Formula & Space group & Case & Theory & Remark & Result \\
\hline
Ag$_2$Ru$_5$ & I4/mmm & - & r2SCAN & - & DOS within ~0.2 eV of E$_F$ 1.012 states/eV per atom \\
FrLuO$_2$ & P6$_3$/mmc & - & HSE06 & - & electron band mass 0.38 mₑ \\
AgCNS & Pnnm & +1.5% biaxial strain in the (001) plane, other dimensions held & DD-RSH-CAM & - & calculated minimum direct band gap 4.972 eV \\
MgCd$_2$HgSe$_4$ & I$\bar{4}$2m & +1.2% biaxial strain in the (001) plane & HSE06 & - & lowest zone-center optical phonon frequency (negative if imaginary) 39.12 cm⁻¹ \\
NaAgPbSnCl6 & R3 & - & r2SCAN+SOC & - & calculated VBM–CBM gap 3.0 eV \\
CoRu$_7$ & Fm$\bar{3}$m & - & HISS & - & DOS within ~0.2 eV of E$_F$ 0.745 states/eV per atom; G$_H$ 235.8 GPa; VRH Young's modulus 582.1 GPa; C$_{11}$ 605.1 GPa; C$_{12}$ 245.3 GPa; C$_{44}$ 282.6 GPa \\
K$_2$MgGeS$_4$ & I$\bar{4}$2m & - & r2SCAN & - & cell volume per atom 24 A^3/atom \\
CdMoF6 & R-3 & on the lattice of ZnMoF6 & r2SCAN & - & net magnetic moment μ 0.2 μB/atom \\
Cs$_3$Bi$_3$Se$_5$S & Cm & - & PBEsol & - & polycrystalline shear wave velocity 1.708 km s⁻¹; Θ$_D$ (elastic) 177.6 K \\
LiZnN (lithium zinc nitride) & F$\bar{4}$3m & - & LDA & - & lowest zone-center optical phonon frequency (negative if imaginary) 349.9 cm⁻¹ \\
Ca$_2$HgZnSe$_4$ & R3m & on the lattice of Ca2HgZnS4 & PBEsol & - & lowest zone-center optical phonon frequency (negative if imaginary) -48.44 cm⁻¹ \\
NaAgPo & P4/nmm & - & PET-MAD-S 1.6 (machine-learned potential) & - & G$_H$ 10.47 GPa; VRH Young's modulus 27.78 GPa; C$_{11}$ 53.15 GPa; C$_{12}$ 9.65 GPa; C$_{13}$ 19.50 GPa; C$_{33}$ 36.86 GPa \\
Ga$_3$BP$_3$Sb & Amm2 & - & PBEsol & - & bulk modulus B 86 GPa \\
SrLa$_2$Te$_2$F$_4$ & I4/mmm & - & SevenNet-0+D3(BJ) (machine-learned potential) & - & cell volume per atom 21 A^3/atom \\
Zn$_2$GeTe$_4$ & I$\bar{4}$ & - & HSEsol & - & calculated minimum direct band gap 1.188 eV; m$_h$* (harmonic average over directions) 0.219 mₑ; G$_H$ 23.00 GPa; VRH Young's modulus 57.32 GPa; C$_{11}$ 59.62 GPa; C$_{12}$ 32.77 GPa \\
Sr$_3$Fe$_2$PbO$_9$ & P$\bar{3}$m1 & - & vdW-DF2 & doubtful: it includes the strain energy of another functional's geometry & formation energy -2.2 eV/atom \\